DFT results

Crystal; Space group; System; Theory; Result
AlGaLa₂; Amm2; -; DFT (LDA); "density of states within about 0.2 eV of the Fermi energy 1.079 states/eV per atom; mean Fermi velocity ⟨vF⟩ 2.219 10⁵ m/s"
HfOSTi; R3m; -; DFT-r2SCAN; "density of states within about 0.2 eV of the Fermi energy 0.455 states/eV per atom; mean Fermi velocity ⟨vF⟩ 3.860 10⁵ m/s; Drude plasma energy ħω_p averaged over directions 4.350 eV; in-plane Drude plasma frequency 4.758 eV; ωp ∥ c 3.392 eV; ⟨ρλ⟩ (orientational average) 13.30 10⁻¹⁶ Ω m²"
Au₂PdZn; I4̄m2; -; WC; "density of states within about 0.2 eV of the Fermi energy 0.252 states/eV per atom; mean Fermi velocity ⟨vF⟩ 10.67 10⁵ m/s"
P₃Ta₂; P6̄m2; -; HSE12s; density of states within about 0.2 eV of the Fermi energy 0.511 states/eV per atom
AgCd₂GaO₄; I4̄2m; -; DFT-PBEsol; density of states within about 0.2 eV of the Fermi energy 0.276 states/eV per atom
Ti2Rh2Co3Ni; Fmmm; -1.2% uniaxial strain along [001]; DFT-PBEsol; "density of states within about 0.2 eV of the Fermi energy 1.124 states/eV per atom; ΔE vs. the undeformed cell 1.245 meV per atom; uniaxial stress (+ tensile, − compressive) -2.869 GPa"
Hf2RhAu3; P4mm; +0.5% uniaxial strain along [110]; DFT-r2SCAN; "density of states within about 0.2 eV of the Fermi energy 0.410 states/eV per atom; ΔE vs. the undeformed cell 0.327 meV per atom; uniaxial stress (+ tensile, − compressive) 1.256 GPa"
CoNiZr₂; P2₁/m; +0.5% biaxial strain in the (001) plane; DFT-HSE06; "density of states within about 0.2 eV of the Fermi energy 0.621 states/eV per atom; ΔE vs. the undeformed cell 0.346 meV per atom; mean in-plane stress σ∥ (positive = tensile) 0.875 GPa"
HfMoS₃Te; P3m1; at 0.5 GPa; r2SCAN+D3(BJ); density of states within about 0.2 eV of the Fermi energy 0.531 states/eV per atom
InOSr₃; Pm3̄m; -; HSE03; density of states within about 0.2 eV of the Fermi energy 0.758 states/eV per atom
damiaoite (In₂Pt); -; +0.75% uniaxial strain along [110]; WC; "density of states within about 0.2 eV of the Fermi energy 0.380 states/eV per atom; mean Fermi velocity ⟨vF⟩ 11.38 10⁵ m/s; ΔE vs. the undeformed cell 0.288 meV per atom; uniaxial stress (+ tensile, − compressive) 0.563 GPa"
CuNbPdRu; Pmmm; -; vdW-DF2; "density of states within about 0.2 eV of the Fermi energy 0.376 states/eV per atom; mean Fermi velocity ⟨vF⟩ 3.853 10⁵ m/s"